LuWO$_{4}$ (space group C2/c, no. 15)
functional: HSE
density of states within about 0.4 eV of the Fermi level: 0.192 states/eV per atom

Ta$_{2}$NbGe$_{2}$ (space group P4/mbm, no. 127)
functional: SevenNet-0 (machine-learned potential)
volume: 17.1 Å³/atom

La$_{6}$YS$_{8}$ (space group I4/mmm, no. 139), neutral Y-on-La antisite ($\mathrm{Y_{La}}$), 30-atom cell
functional: HSE
density of states within about 0.4 eV of the Fermi level: 0.362 states/eV per atom

AgCu$_{2}$Al$_{4}$ (space group I4mm, no. 107)
functional: HSE
calculated band gap: 0.00 eV

Ag$_{9}$Cu (space group P4/m, no. 83)
functional: SCAN+rVV10
density of states within about 0.2 eV of the Fermi level: 0.260 states/eV per atom

MgCd$_{3}$Sn$_{2}$O$_{8}$ (space group Pm, no. 6)
functional: GGA-PBEsol
remark: doubtful
mean electronic relative permittivity: 4.997
long-wavelength refractive index (mean over directions): 2.236

K$_{2}$TlBr$_{3}$ (space group Immm, no. 71), (010) face, 13.1 Å film
functional: HSE
calculated band gap: 4.83 eV

SrRuPb2O6 (space group P21/c), (001) surface, 12.4 Å film
functional: PBEsol+DMFT
largest lasting moment of a d shell in the paramagnet: 1.758 μB
largest instantaneous moment of a d shell: 2.273 μB

MnCo$_{2}$Sn (space group Fm-3m, no. 225), Na incorporated on the Sn sublattice ($\mathrm{Na_{Sn}}$), 1 in 8
functional: GGA-PBEsol
substitution energy: 3.64 eV

Sc$_{3}$CoCu$_{2}$ (space group Cmmm, no. 65)
functional: PBEsol+DMFT
largest lasting moment of a d shell in the paramagnet: 0.249 μB
largest instantaneous moment of a d shell: 1.444 μB

VAu$_{6}$Ag (space group P4/mmm, no. 123), neutral Au vacancy ($\mathrm{Vac_{Au}}$) (next to 8 Au and 4 V), 32-atom cell
functional: HSE
net spin moment of the cell: 0.000 μB

MgI$_{2}$ (space group R-3m, no. 166), nanosheet, 3 layers
functional: PET-OMat-S+D3(BJ) (machine-learned potential)
cleavage energy: 0.22 J/m2

UIr2Ge2 (space group P4/nmm), (100) surface, 8.3 Å film
functional: vdW-DF2
remark: not the ground state; doubtful: it includes the strain energy of another functional's geometry
surface energy: 0.54 J/m2

Nb$_{3}$S$_{4}$ (space group P6$_{3}$/m, no. 176), N incorporated on the S sublattice ($\mathrm{N_{S}}$) (6-fold site), 1 in 16
functional: LDA
remark: doubtful: it includes the strain energy of another functional's geometry
substitution energy: 0.46 eV

Hf$_{3}$Ir$_{3}$GaGe$_{2}$ (space group P-62m, no. 189)
functional: PET-OMAD-S (machine-learned potential)
elastic constant C44: 85.37 GPa
Poisson's ratio (Hill average): 0.308
longitudinal speed of sound in a polycrystal: 4.478 km/s
transverse speed of sound in a polycrystal: 2.358 km/s
elastic Debye temperature: 310.9 K

Nb$_{4}$W$_{2}$C$_{5}$ (space group C2, no. 5), vanadium incorporated on the W sublattice, 16.7% V
functional: HISS
density of states within about 0.4 eV of the Fermi level: 0.302 states/eV per atom

Mg$_{4}$IrPdGe$_{2}$ (space group P-6m2, no. 187)
functional: GGA-PBEsol
formation energy: -0.48 eV/atom

MgZr$_{3}$ (space group Pmmn, no. 59)
functional: r²SCAN
lattice constant a: 5.182 Å
lattice constant b: 6.270 Å
lattice constant c: 5.593 Å

Zr$_{2}$Pd$_{2}$Cu$_{2}$GaAl (space group P-4m2, no. 115), In incorporated on the Pd sublattice ($\mathrm{In_{Pd}}$), 25% In
functional: LDA
density of states within about 0.4 eV of the Fermi level: 0.340 states/eV per atom

YZnPS (space group R-3m, no. 166)
functional: LDA
remark: doubtful: it includes the strain energy of another functional's geometry
formation energy: -1.22 eV/atom

SrO$_{4}$Cl$_{2}$ (space group Ccce, no. 68), nanosheet, 1 layer
functional: HSE06+D3
calculated smallest direct gap: 4.884 eV

CrAg$_{7}$ (space group Fm-3m, no. 225), neutral Ag-on-Cr antisite ($\mathrm{Ag_{Cr}}$), 32-atom cell
functional: r²SCAN+rVV10
density of states within about 0.4 eV of the Fermi level: 0.283 states/eV per atom
spin polarisation near the Fermi level: -4.52 %
net spin moment of the cell: 13.5 μB
largest spin moment on one atom: 4.153 μB

MnAu$_{8}$Cu$_{2}$ (space group C2/m, no. 12)
functional: BEEF-vdW
remark: doubtful: it includes the strain energy of another functional's geometry
formation energy: 0.01 eV/atom

Pt$_{10}$PbGeP$_{2}$ (space group I4/mmm, no. 139)
functional: LDA
remark: doubtful: it includes the strain energy of another functional's geometry
formation energy: -0.27 eV/atom